According to DFT (r2SCAN), a (10-11)-oriented AlB2-type scandium diboride surface has a surface energy of 2.45 J/m².
At the r2SCAN+rVV10 level, a (102)-oriented orthorhombic ThTl2Te3 surface (Fddd, No. 70) shows a surface energy of 0.43 J/m².
At the DFT (r2SCAN) level, a (100)-oriented tetragonal Ru5WSc4 surface (P4/m, No. 83) shows a surface energy of 2.33 J/m².
According to DFT (r2SCAN), the (110) surface of Ca3AgO (Pm-3m) has a surface energy of 0.71 J/m².
At the DFT (r2SCAN) level, a (001)-oriented tetragonal AlTi3GeSi4 surface (I4_1/amd, No. 141) shows a surface energy of 1.67 J/m².
At the r2SCAN+rVV10 level, a (20-1)-oriented monoclinic SnHgCu2TeSe3 surface (Cm, No. 8) shows a surface energy of 0.49 J/m².
According to r2SCAN+rVV10, a (100)-oriented orthorhombic BeZnTe2 surface (Pna2_1, No. 33) has a surface energy of 0.46 J/m².
According to DFT (r2SCAN), a (0001)-oriented hexagonal Nb4SrO8 surface (P6_3/mmc, No. 194) has a surface energy of 0.75 J/m².
According to DFT (r2SCAN), a (110)-oriented cubic RbAs4O6BF4 surface (F-43m, No. 216) has a surface energy of 0.04 J/m².
According to r2SCAN+rVV10, the (001) surface of Ba2Y3Te6 (C2/m) has a surface energy of 0.62 J/m².
According to r2SCAN+rVV10, a (0001)-oriented rhombohedral AcSBr surface (R-3m, No. 166) has a surface energy of 0.19 J/m².
At the DFT (r2SCAN) level, a (112)-oriented tetragonal NbK2O3Cl surface (I4mm, No. 107) shows a surface energy of 0.56 J/m².